Simulation summary

With r²SCAN, we obtain for cubic SrCaAgAu (F-43m) a L* of 71, a colour parameter a* of -2, a b* coordinate in CIELAB colour space of -11 and a CIELAB chroma C* of 11.
Calculations on tetragonal YNiPdGe2 (I-4m2) with r²SCAN yield a L* of 70, a colour parameter a* of 1, a b* coordinate in CIELAB colour space of -4 and a CIELAB chroma C* of 4.
Calculations on orthorhombic Ti6IrN4 (Cmcm) with r²SCAN yield a L* of 78, a colour parameter a* of -1, a b* coordinate in CIELAB colour space of 3 and a CIELAB chroma C* of 3.
Calculations on Ca2LaNi2 (C2/c) with r²SCAN yield a L* of 77, a colour parameter a* of 1, a b* coordinate in CIELAB colour space of 1 and a CIELAB chroma C* of 2.